r2SCAN predicts that the Mg-Ga-Sn compound Mg<sub>4</sub>GaSn<sub>5</sub> (P4/mmm) has a volume per atom of 23.4 Å^3/atom. GFN1-xTB (tight binding) gives WTiS2Se2 (P-6m2) (+2.4% biaxial strain in the (0001) plane, other dimensions held) (remark: doubtful: it relaxed to a cell whose proportions differ from the given one's by over 8%) a calculated energy gap of 0.00 eV. GW (G₀W₀@r2SCAN) predicts that Ca<sub>3</sub>Sn<sub>2</sub>O<sub>7</sub> (calcium tin oxide) (I4/mmm) has a calculated energy gap of 4.55 eV. PET-OMat-S (machine-learned potential) predicts that the Co-Al compound CoAl (R-3m) has a volume per atom of 12.4 Å^3/atom. MACE-MPA-0 (machine-learned potential) gives Zr<sub>3</sub>TiCo<sub>4</sub>Ge<sub>4</sub> (zirconium titanium cobalt germanide) (Pm) (+0.8% [100] uniaxial strain) a strain energy E<sub>s</sub> of 0.529 meV per atom and an applied uniaxial stress (σ > 0 for tension) of 1.363 GPa. N12 predicts that the Ba-Sr-Au-Sn compound BaSrAu<sub>2</sub>Sn (Cm) has a calculated energy gap of 0.00 eV. r2SCAN predicts that CuHg2GaSe3S (Cm) (Cm order with 67% unlike pairs) (remark: doubtful: the gap is so narrow that the bands may be crossed or inverted) has a calculated energy gap of 0.02 eV. HISS+SOC gives the Ca-Co-Ga compound CaCo<sub>2</sub>Ga<sub>2</sub> (I4/mmm) (in the CaCo<sub>2</sub>Si<sub>2</sub> lattice) a DOS near E<sub>F</sub> (about ±0.2 eV) of 0.394 states/eV per atom. PET-MAD-S 1.6+D3(BJ) (machine-learned potential) predicts that KBaAs (F-43m) has a volume per atom of 38.9 Å^3/atom. PET-OMat-S (machine-learned potential) gives inverse Heusler Ti<sub>2</sub>FeGa a volume per atom of 14.2 Å^3/atom. HSE06+BSE gives Mg<sub>2</sub>TiSiN<sub>4</sub> (Pmn2<sub>1</sub>) (+1.5% biaxial strain parallel to (001)) a lowest direct exciton binding energy of 0.624 eV and a n(589 nm) with excitonic effects of 2.423. r2SCAN+SOC predicts that Ta2Si (I4/mcm) (+1.6% uniaxial strain along [110]) has a volume per atom of 16.1 Å^3/atom. PET-MAD-S 1.6 (machine-learned potential) predicts that SrCuAsF (P4/nmm) has an E<sub>f</sub> of -1.97 eV/atom. PBEsol gives RuZn7 (Fm-3m) (+2% uniaxial strain along [001], other dimensions held) a calculated energy gap of 0.00 eV. LDA (VWN) predicts that the Fe-Co-Sn compound FeCoSn (P6<sub>3</sub>/mmc) has a DOS near E<sub>F</sub> (about ±0.2 eV) of 1.306 states/eV per atom, a spin polarisation of the electronic states near the Fermi level of -57.07 % and a largest on-site spin moment of 2.411 μ_B. r2SCAN predicts that Zn<sub>4</sub>Si<sub>3</sub>GeO<sub>12</sub> (P-1) (P = 2.5 GPa) has a volume per atom of 8.5 Å^3/atom. r2SCAN gives TaV2W2Si10 (I4/mmm) an E<sub>f</sub> of -0.35 eV/atom. HSE06 predicts that the Co-Au compound Co<sub>7</sub>Au<sub>2</sub> (P-31m) (in the Pd<sub>7</sub>Au<sub>2</sub> lattice) has a DOS near E<sub>F</sub> (about ±0.2 eV) of 0.238 states/eV per atom, a spin polarisation of the electronic states near the Fermi level of -7.42 % and a largest on-site spin moment of 2.392 μ_B. PBEsol+DMFT predicts that B20 MnSi has a largest local d moment surviving at long times in the paramagnet of 0.659 μ_B, a largest instantaneous d-shell magnetic moment of 1.956 μ_B and a quasiparticle mass enhancement 1/Z of 1.813. HLE17 predicts that KAlSe2 (I4/mcm) (-1.2% biaxial strain in the (001) plane) has a hole effective mass (harmonic mean over directions) of 1.488 m₀ and a median optical transition energy of 6.980 eV. MACE-MPA-0+D3(BJ) (machine-learned potential) predicts that C5H5N3O (P-1) (at 8 GPa) has a lowest optical phonon frequency at Γ (imaginary shown as negative) of 71.10 1/cm. r2SCAN predicts that X2-Sc<sub>2</sub>SiO<sub>5</sub> (+0.75% biaxial strain parallel to (001)) has a volume per atom of 11.9 Å^3/atom. r2SCAN predicts that NbCo2Pt (P4/mmm) has a bulk modulus B of 245 GPa. r2SCAN+rVV10 predicts that CuSn<sub>3</sub>O<sub>4</sub> (copper tin oxide) (P4mm) (-2% biaxial strain parallel to (001)) has a lattice parameter along the a axis of 3.722 Å, a cell parameter along the c axis of 18.29 Å, a density of 6.342 g/cm3, an average nearest-neighbor distance of 2.089 Å, a min. Cu–1NN distance of 1.902 Å and a distance from copper to the furthest atom in its first coordination sphere of 1.915 Å. r2SCAN gives the Fe-Cu-Pd-Ni compound Fe<sub>4</sub>CuPd<sub>2</sub>Ni (P4/mmm) a net magnetic moment μ of 1.64 μB/atom. r2SCAN gives BaRu<sub>2</sub>SiP (I4mm) a volume per atom of 20.2 Å^3/atom. MGGAC predicts that the Ta-Ru-Ni-Al compound Ta<sub>4</sub>Ru<sub>2</sub>NiAl<sub>9</sub> (P4mm) (-1.5% biaxial strain parallel to (001)) has a calculated energy gap of 0.00 eV. BEEF-vdW predicts that Sn<sub>2</sub>Ge<sub>9</sub>Si<sub>5</sub> (R3m) has a DOS near E<sub>F</sub> (about ±0.4 eV) of 0.079 states/eV per atom. GW (G₀W₀@r2SCAN) predicts that Cd<sub>5</sub>HgS<sub>3</sub>TeSe<sub>2</sub> (Cm) (-1.6% biaxial strain parallel to (001)) has a calculated direct gap E<sub>g</sub>,dir of 1.068 eV. PBEsol predicts that SnPtO<sub>4</sub> (tin platinum oxide) (P2/m) has a polycrystalline transverse sound velocity of 3.139 km s⁻¹ and an elastic Debye temperature θ<sub>D</sub> of 462.9 K. r2SCAN predicts that the Y-Ag-Al compound YAgAl (P6<sub>3</sub>/mmc) has an E<sub>f</sub> of -0.44 eV/atom. DD-r2SCANH gives C14H16Cl2N2O6 (P-1) a calculated direct gap E<sub>g</sub>,dir of 4.155 eV.